In the lab, Cu2MgSnS4 (I-42m) shows a band gap of 1.6 eV. According to DD-r²SCANH with spin-orbit coupling, stannite-type Cu$_{2}$MgSnS$_{4}$ has a theoretical band gap of 1.5 eV. At the HSE level, Ba$_{2}$YAg$_{5}$S$_{6}$ (C2/m, #12) shows a theoretical band gap of 2.2 eV. According to HSE, MgZn2As2 (P-3m1) has a theoretical band gap of 0.7 eV. When Pb3O4 (P42/mbc) is measured, the band gap is 2.25 eV (red lead). According to HSE, Pb$_{3}$O$_{4}$ (P4$_{2}$/mbc, #135) has a theoretical band gap of 2.1 eV. At the r²SCAN0 level, Ba$_{24}$Si$_{7}$O$_{36}$(AsO$_{4}$) (I$\bar{4}$m2, #119) shows a theoretical band gap of 2.7 eV. At the HSE level, ThHf$_{2}$N$_{4}$ (Cmcm, #63) shows a theoretical band gap of 0.4 eV. At the HSE level, Mg$_{2}$GaSbN$_{4}$ (Pmn2$_{1}$, #31) shows a theoretical band gap of 2.6 eV. At the HSE level, TlTmS$_{2}$ (R$\bar{3}$m, #166) (remark: 4f levels left out) shows a theoretical band gap of 1.9 eV.